Simulation summary

Calculations on In₆AsSb₅ [P3m1, trigonal] with r2SCAN yield a formation energy from the elements of -0.25 eV atom⁻¹. Calculations on Al₃WTi₂ [P3̄m1, trigonal] with r2SCAN yield a resistivity ρ at 300 K of 25.2 micro-ohm cm. With PET-OMat-S (machine-learned potential), we obtain for RhAgW₂ [Pmm2, orthorhombic] a cell volume per atom of 15.6 Å^3/atom. Calculations on ZrLi₂KCsTe₄ [P2, monoclinic] with r²SCAN+SOC yield a formation energy from the elements of -1.22 eV atom⁻¹.